Al2NP (P3m1), +2.4% biaxial strain in the (0001) plane; RPBE; volume per atom 16 Å^3/atom
Gd2Au2GaP (P-6m2), at 2 GPa; DFT-PBEsol; volume per atom 20 Å^3/atom
ordered Hf0.5Zr0.25Ti0.25O2 (I-42m); DFT-PBEsol; volume per atom 11 Å^3/atom
Pb6S5Te (P3m1); MACE-MPA-0 (machine-learned potential); volume per atom 36 Å^3/atom